Calculated properties

| formula | symmetry | system | functional | remark | O vacancy migration barrier for 3D diffusion (HSE06) [eV] |
|---|---|---|---|---|---|
| AlTaO4 | I41md | ion: O, by: vacancy, directions: 3 | a search for hops corrected in HSE06 (with a learned potential, which alone relaxed some or all structures) | here with no correction for the supercell's size | 0.87 |